Calculated properties

portlandite Ca(OH)$_{2}$ | DFT-HSE06 | calculated band gap 6.13 eV